## one H substituting for O in amorphous In-Si-Zn oxide (In:Si:Zn = 3:1:2), mean over sites
HSE06 (relaxed in HSE06) results
remark: a learned potential made the glass; not checked against measurements; leaves out levels buried in the valence band, so may be too shallow; some of its traps are shallow in r2SCAN, and may ionise in a larger cell
filled KS defect level referenced to the conduction-band minimum, charge -1: -0.94 eV

## O-vacancy defect in a-In-Al-Zn-O of metal composition In:Al:Zn = 3:1:2 (atomic), mean over sites
DFT-r2SCAN results
remark: a learned potential made the glass; probably too shallow; leaves out levels buried in the valence band, so may be too shallow; some of its traps are shallow in r2SCAN, and may ionise in a larger cell
filled KS defect level referenced to the conduction-band minimum, charge 0: -0.67 eV